## Cs₂TiClBr₅ (space group I4mm, No. 107)
TPSSh results
theoretical E_gap: 2.48 eV

## Ti2VMo2 (space group R-3m), at 6 GPa
HSE06 hybrid DFT results
theoretical E_gap: 0.00 eV

## RuPt₆Ni (space group P4/mmm, No. 123)
MS0 results
theoretical E_gap: 0.00 eV

## Mg2MnCl6 (space group C2/m), spins alternating (110) planes
HSE06 hybrid DFT results
theoretical E_gap: 5.50 eV

## Ti2Se3Te (space group P-6m2), +2.4% uniaxial strain along [0001]
DFT-LDA results
theoretical E_gap: 0.00 eV

## fluorite americium dioxide, (001) plane strained biaxially by +1.5%
HSE06 hybrid DFT results
remark: doubtful
theoretical E_gap: 0.60 eV

## KSbI₄ (space group C2/m, No. 12), (100) plane strained biaxially by +0.75%
DD-RSH-CAM results
theoretical E_gap: 2.52 eV

## CuSiF6 (space group P-1)
HSE06 hybrid DFT results
theoretical E_gap: 4.76 eV

## TiTcPtAl (space group F-43m)
MS2 results
theoretical E_gap: 0.36 eV

## LaAgSeSO₈ (space group P3m1, No. 156), (0001) in-plane biaxial strain of +2.4%, no out-of-plane cell relaxation
HSE06 hybrid DFT results
theoretical E_gap: 4.87 eV

## Ba2AlGaSn2H2 (space group P3m1), +1.5% uniaxial strain along [0001]
r2SCAN meta-GGA results
theoretical E_gap: 0.71 eV

## Zn₂GaIn (space group Pmma, No. 51), lattice fixed to that of Zn₂GaAl
HISS results
theoretical E_gap: 0.00 eV

## Ca₈Co (space group Fm-3m, No. 225), uniaxial [110] strain of -0.75%
r2SCAN meta-GGA results
theoretical E_gap: 0.00 eV

## Rb₄KNaSb₂ (space group P-6m2, No. 187)
B1WC results
theoretical E_gap: 0.83 eV

## InBiS₂ (space group C2/m, No. 12)
vdW-DF3-opt1 results
theoretical E_gap: 0.00 eV

## ZnSiSb₂ (space group Pna2₁, No. 33)
PBE0 results
theoretical E_gap: 1.66 eV

## Ca₄SeTe₃ (space group Cmmm, No. 65)
HSE06 hybrid DFT results
theoretical E_gap: 2.22 eV

## Hf₂Zr₂Se₇Te (space group Pm, No. 6), uniaxial [100] strain of +1.5%
HSE06+D3 results
theoretical E_gap: 0.46 eV

## Rb2MgIBr3 (space group Immm), at 3 GPa
GW (G0W0 from HSE06) results
theoretical E_gap: 6.22 eV

## Ni₂AuIn₂ (space group P3m1, No. 156), at 16 GPa
MVS results
theoretical E_gap: 0.00 eV

## Sr4Au3Sb (space group I4/mmm), +1% biaxial strain in the (001) plane
HSE06 hybrid DFT results
theoretical E_gap: 0.00 eV

## CdSb2 (space group Pa-3)
GGA-PBEsol results
theoretical E_gap: 0.00 eV

## Sr₂NiPdS₄ (space group C2/m, No. 12)
evGW@r2SCAN results
theoretical E_gap: 1.05 eV

## SrLa₂Pd₉ (space group R-3m, No. 166), at 12 GPa
r2SCAN meta-GGA results
theoretical E_gap: 0.00 eV